1. La2FeAlO6 (I4/m): SevenNet-0 (machine-learned potential) (remark: not the ground state; without LO-TO splitting) top zone-centre optical mode 684 cm⁻¹